PBE+U predicts that Ag8Cu3Cr2O10 (#8) has a magnetic moment of 0.3 μB per atom. r²SCAN gives an ultrathin sheet of VSnSe4 (+1.6% biaxial strain in its plane) (remark: doubtful) a magnetic moment of 0.2 μB per atom. LDA predicts that CoTiF6 (#225) (remark: not the ground state) has a magnetic moment of 0.4 μB per atom. PBE gives SrCo2O3 (#65) (-1.6% biaxial strain in the (010) plane) a magnetic moment of 0.4 μB per atom. LAK gives TiTaO4 (#65) (at 10 GPa) a magnetic moment of 0.1 μB per atom. PBEsol gives WMn3Co4P4 (#6) (+2.25% biaxial strain in the (100) plane) a magnetic moment of 0.8 μB per atom. PBE+U predicts that Sr2FeGaF9 (#4) has a magnetic moment of 0.3 μB per atom. PBEsol predicts that Ir2CoPtAl4 (#65) has a magnetic moment of 0.1 μB per atom. PBE+U predicts that BaV2Ta2O9 (#36) has a magnetic moment of 0.3 μB per atom. r²SCAN gives NaMn2TlF7 (#44) a magnetic moment of 0.8 μB per atom. LAK predicts that V2SeTe (#12) has a magnetic moment of 0.9 μB per atom. PBE predicts that Hf2ZrCrC4 (#12) has a magnetic moment of 0.2 μB per atom.